{"formula": "Bi2Te3-type In2Te3", "xc": "rVV10", "remark": "without LO-TO splitting", "highest zone-center phonon [cm⁻¹]": 133}